With r²SCAN+rVV10, we obtain for a neutral Sn atom on Si's site in bromine-terminated Si(001)-2×1 surface (in-plane supercell area 2.36 nm²) (remark: this method missed its lab check) a surface-layer segregation energy, referenced to the ninth layer, negative if favourable of -0.26 eV, a segregation energy from the ninth to the second atomic layer, negative if favourable of -0.10 eV, an E(layer 3, between dimer rows) − E(layer 9) of -0.21 eV, a segregation energy to the 3rd atomic layer from the 9th, under a dimer row (negative = energetically favored) of 0.06 eV, an E_seg(9→4), inter-row site, negative = favourable of -0.19 eV and a segregation energy from the ninth to the fourth atomic layer (under a dimer row), negative if favourable of 0.14 eV. Calculations on a neutral Pb atom on Si's site in H-covered Si(001)-2×1, strained by −1.5% in its plane (in-plane supercell area 2.29 nm²) with r²SCAN+rVV10 (remark: this method missed its lab check) yield a surface-layer segregation energy, referenced to the ninth layer, negative if favourable of -0.19 eV, a segregation energy from the ninth to the second atomic layer, negative if favourable of -0.26 eV, an E(layer 3, between dimer rows) − E(layer 9) of -0.30 eV, a segregation energy to the 3rd atomic layer from the 9th, under a dimer row (negative = energetically favored) of 0.03 eV, an E_seg(9→4), inter-row site, negative = favourable of -0.26 eV and a segregation energy from the ninth to the fourth atomic layer (under a dimer row), negative if favourable of 0.19 eV. Calculations on a neutral In atom on Si's site in clean Si(001)-(2×1) under −3.0% biaxial strain (in-plane supercell area 2.22 nm²) with rev-vdW-DF2//r²SCAN+rVV10 (remark: r2SCAN+rVV10 missed its lab check; may include the trapping of the dopant's carrier) yield a surface-layer segregation energy, referenced to the ninth layer, negative if favourable of -1.26 eV, a segregation energy from the ninth to the second atomic layer, negative if favourable of -0.78 eV, an E(layer 3, between dimer rows) − E(layer 9) of -0.55 eV, a segregation energy to the 3rd atomic layer from the 9th, under a dimer row (negative = energetically favored) of -0.77 eV, an E_seg(9→4), inter-row site, negative = favourable of -0.36 eV and a segregation energy from layer 9 to layer 6, negative if favorable of -0.08 eV. With HSE06-D3(BJ)//r²SCAN+rVV10, we obtain for a neutral Te atom on Si's site in H-covered Si(001)-2×1, strained by +3.0% in its plane (in-plane supercell area 2.51 nm²) (remark: r2SCAN+rVV10 missed its lab check; its electronic state is in doubt) a surface-layer segregation energy, referenced to the ninth layer, negative if favourable of 0.63 eV, a segregation energy from the ninth to the second atomic layer, negative if favourable of -0.28 eV, an E(layer 3, between dimer rows) − E(layer 9) of -0.01 eV, a segregation energy to the 3rd atomic layer from the 9th, under a dimer row (negative = energetically favored) of -0.08 eV, an E_seg(9→4), inter-row site, negative = favourable of 0.07 eV and a segregation energy from the ninth to the fourth atomic layer (under a dimer row), negative if favourable of -0.02 eV. Calculations on a neutral Bi atom on Si's site in bromine-terminated Si(001)-2×1 surface (in-plane supercell area 2.36 nm²) with r²SCAN+rVV10 (remark: this method missed its lab check) yield a surface-layer segregation energy, referenced to the ninth layer, negative if favourable of -0.54 eV, a segregation energy from the ninth to the second atomic layer, negative if favourable of -0.26 eV, an E(layer 3, between dimer rows) − E(layer 9) of -0.15 eV, a segregation energy to the 3rd atomic layer from the 9th, under a dimer row (negative = energetically favored) of 0.03 eV, an E_seg(9→4), inter-row site, negative = favourable of -0.20 eV and a segregation energy from the ninth to the fourth atomic layer (under a dimer row), negative if favourable of 0.12 eV.